Calculated properties

CaIn2F4 (space group I4/mmm, #139)
functional: rev-vdW-DF2
vacuum-level shift from one side of a freestanding layer to the other: 0.00 eV
electron affinity of the freestanding monolayer: 2.958 eV